Calculated properties

Ga8P3As2Sb3 in Pm, monoclinic, Sn replacing Sb (site 3 of 3), 1 in 6 by LDA => calculated gap between filled and empty levels 0.000 eV
Sb2STe2 in P1, triclinic, neutral antisite Sb on the S sublattice (site 1 of 3), 30-atom cell by PBE+D3 => calculated gap between filled and empty levels 0.000 eV
ordered In0.5Al0.5Sb in P3m1, trigonal, neutral In-site vacancy (site 1 of 3), 36-atom cell by PBEsol (remark: doubtful: the moment doesn't fit the electron count, so bands are partly filled on this k-mesh) => calculated gap between filled and empty levels 0.000 eV
Ag2InGaTe4 in I-4, tetragonal, Cd replacing Ga, 1 in 4 by LDA => calculated gap between filled and empty levels 0.000 eV